formula; symmetry; system; method; remark; result
SbAlTe3 (010) surface; P21/m; thickness t = 8.1 Å; HSE12s; doubtful: it includes the strain energy of another functional's geometry; surface energy 0.1 J/m²
PbCl2; -; (001) slab, thickness of about 9 Å, with substitution of the outermost Cl by F; DFT (LDA); -; electron affinity 2.7 eV
CuBiHfS4; Imma; neutral Hf-on-Bi antisite, 28-atom cell, from the pure elements; DFT-r2SCAN; -; formation energy -3.6 eV
CsCaMnCl6 (100) surface; C2; thickness t = 3.5 Å; DFT-r2SCAN; -; net magnetic moment 0.4 μB per atom
In2MnZr2S6; C2/m; -; DFT (LDA); not the ground state; largest spin moment on one atom 4.224 μB
Sr5Au2Ag; Fmmm; In_Au defect, site fraction 1/8; DFT-r2SCAN; -; density of states within about 0.4 eV of the Fermi level 0.693 states/eV per atom
ScRuGa5; P4/mmm; neutral Ga_Sc defect, 28-atom supercell, elemental reference states; DFT-PBEsol; -; formation energy 3.4 eV
BaMgPH; P4/nmm; -; PET-OMat-S (machine-learned potential); -; volume 22 Å³ per atom
Ga2PBi (110) surface; I-42d; thickness t = 6.2 Å; HISS; -; electron affinity 4.5 eV
FeSb2Se4; P-1; P_Se defect (site 2 of 4), site fraction 1/16; PBEsol+DMFT; not the ground state; "largest lasting moment of a d shell in the paramagnet 2.587 μB; largest instantaneous moment of a d shell 2.796 μB"
Ba2CuO3; Immm; Al substituting for Cu, 1 in 5; PBEsol+DMFT; doubtful: the run may have ended in a false, metastable or unconverged electronic or spin state; "largest lasting moment of a d shell in the paramagnet 0.021 μB; largest instantaneous moment of a d shell 0.323 μB"
W2RuCuAl4; Pmm2; Si_Al defect (next to 6 Al, 2 Cu and 4 W), site fraction 1/16; TM; -; density of states within about 0.4 eV of the Fermi level 0.484 states/eV per atom